compound & space group & case & functional & result \\
\hline
monoclinic Hg1 N2 & C2/m & - & DFT-PBEsol & lowest optical phonon at the zone centre (negative if imaginary) -37.66 cm⁻¹ \\
tetragonal Ac1 N4 V1 Zn2 & I$\bar{4}$2m & ε_[001] = -2%, uniaxial & DFT-r2SCAN & lowest optical phonon at the zone centre (negative if imaginary) 139.5 cm⁻¹; mean electronic relative permittivity 8.176; long-wavelength refractive index (mean over directions) 2.859 \\
monoclinic ordered In$_{0.5}$Ga$_{0.25}$Al$_{0.25}$As$_{0.75}$P$_{0.25}$ & Cm & (001)-plane biaxial strain: +1% & DFT-HSE06 & lowest optical phonon at the zone centre (negative if imaginary) 56.61 cm⁻¹ \\
L21 FeCo$_{2}$Ga & - & (001)-plane biaxial strain: +0.8% & DFT-r2SCAN & lowest optical phonon at the zone centre (negative if imaginary) 219.8 cm⁻¹ \\